Calculated properties

Task: estimate the r2SCAN+rVV10 result for monoclinic Pd8Fe2Cr(001) (C2/m, #12) (11.6 Å thick film) (remark: not the ground state).
Answer: work function 4.49 eV